Computed values

Calculations on Cs4MgCdPb2 (C2/m) with PBEsol0 yield a computed smallest valence-to-conduction band gap at the same k-point of 1.070 eV.
Calculations on AgAlTiSe4 (I-4, #82) with SCAN yield a computed smallest valence-to-conduction band gap at the same k-point of 1.591 eV.
With DD-RSH-CAM+SOC, we obtain for C20H8Cl2Mn2O8S2 (P-1, #2) a computed smallest valence-to-conduction band gap at the same k-point of 4.881 eV.
With DFT (PBEsol), we obtain for AgCd2AlTe4 (I-42m, #121) a computed smallest valence-to-conduction band gap at the same k-point of 0.860 eV.